## MgY2Ni9 [R3m]
HSE06 results
remark: doubtful: it includes the strain energy of another functional's geometry
formation energy per atom: -0.34 eV/atom

## Sc2AgZn [Pmma], +1.5% biaxial strain in the (001) plane
OFR2 results
near-Fermi-level density of states (DOS, window half-width ≈ 0.2 eV): 0.796 states/eV per atom

## SiCl3 [R-3], +0.75% shear strain between [1-100] and [11-20]
DD-r²SCANH results
calculated minimum direct energy gap: 8.726 eV

## rhombohedral ordered AlP₀.₅As₀.₅ [#160], -1.6% (101̄0) biaxial strain
PBEsol results
elastic strain energy: 5.585 meV per atom
⟨σ_∥⟩ (tension positive): -2.561 GPa

## orthorhombic BaYLiSe₃ [#63]
PBEsol results
volume per atom: 25.6 Å3/atom

## Cr3GeP [Cmcm]
PBEsol results
near-Fermi-level density of states (DOS, window half-width ≈ 0.2 eV): 1.016 states/eV per atom

## monoclinic TiGeO₄ [#12]
PBEsol results
calculated band-gap energy: 2.72 eV

## tetragonal TiGe₂ [#139]
WC results
near-Fermi-level density of states (DOS, window half-width ≈ 0.2 eV): 0.918 states/eV per atom
mean carrier speed at the Fermi energy: 4.245 10⁵ m/s

## hexagonal Zr₆SiAs₂ [#189]
r2SCAN results
mass per unit volume: 6.742 g/cm3
mean nearest-neighbour distance: 2.783 Å
length of lattice vector a: 7.300 Å
unit cell dimension c: 3.871 Å
mean distance d_avg of the 9 nearest atoms from the As site: 2.890 Å

## Ti3Sn [Pmmn], +1% uniaxial strain along [001]
PBEsol results
volume per atom: 17.4 Å3/atom

## rhombohedral HfPd₄Al₃ [#166]
WC results
formation energy per atom: -0.82 eV/atom

## monoclinic LuBiO₄ [#14], uniaxial ε_[001] = +1%, ε_⊥ = 0
HSE06 results
calculated band-gap energy: 2.34 eV

## triclinic CaGe₂O₅, -2.25% (001) biaxial strain
HSE06 results
calculated minimum direct energy gap: 4.917 eV
elastic strain energy: 10.75 meV per atom
⟨σ_∥⟩ (tension positive): -6.539 GPa

## rhombohedral Lu₄Sn₃PbO₁₄ [#166]
HSE06 results
mass per unit volume: 8.835 g/cm3
mean nearest-neighbour distance: 2.102 Å
length of lattice vector a: 7.348 Å
unit cell dimension c: 17.93 Å
mean distance d_avg of the 6 nearest atoms from the Pb site: 2.131 Å

## monoclinic Ge₅Se₇ [#12], ε_[100] = +3%, uniaxial
r2SCAN results
volume per atom: 24.7 Å3/atom

## LiMn3O6 [C2/m]
PBEsol results
remark: doubtful: two programs disagree under PBEsol
largest local spin magnetic moment μ_spin: 3.582 μB